DFT results

crystal; symmetry; method; ε_∞; ionic dielectric constant; optical refractive index; double refraction; reflectance R (hν < E_g); electronic part of the polarisability (α_el) [Å³ per formula unit]
Ba2Sm2Fe4O11; Cmmm; r²SCAN+U and HSE06; 5.11; 27.4; 2.26; 0.050; 0.149; 33.1